DFT results

| Crystal | Space group | Case | Method | Result | experimental value |
|---|---|---|---|---|---|
| HgCdAs2P2 | C2, monoclinic | - | the Wannier-Mott model (on r2SCAN's masses and permittivity) | exciton binding energy in the hydrogenic Wannier model 0.008 eV; Wannier-Mott exciton radius 70.6 angstrom | - |
| Zr3Nb2Ir3 | P6_3/mcm, hexagonal | - | r2SCAN | incompressibility 193 GPa | - |
| Ti3NbO7N | Cm | gap: HSE06, wavelength: 248, period: 100, width: 30, height: 150 | Meep, on r2SCAN with the gap of HSE06 | extinction ratio of the wire-grid polariser at a wavelength of 248 nm 42.0 dB; transmittance of the wire-grid polariser at a wavelength of 248 nm 39 % | - |
| CoTiO3 | R3c, rhombohedral | - | r2SCAN | calculated density 5.05 g/cm³; energy relative to the most stable decomposition products 25 meV per atom; E_coh 6.04 eV atom⁻¹ | CoTiO3 (rhombohedral, R-3): density = 5 g/cm³ (298 K) |
| VMoO5F | P2_1, monoclinic | - | r2SCAN+U | calculated density 3.99 g/cm³; energy relative to the most stable decomposition products 34 meV per atom | - |
| ZnInAlAs2Se | Cm, monoclinic | temperature: 300 | r2SCAN | c-axis lattice thermal conductivity at 300 K from the Boltzmann transport equation with r2SCAN 9.20 W/m·K | - |
| BiTiSe2 | R-3m, rhombohedral | - | r2SCAN+rVV10, from the Fermi surface | average unscreened plasma frequency 4.35 eV | - |
| CdTe3 | I4/mcm, tetragonal | - | r2SCAN+rVV10 | calculated density 6.58 g/cm³; E_coh 2.39 eV atom⁻¹; electronic density of states at the Fermi level N(E_F) 0.34 per eV per atom | - |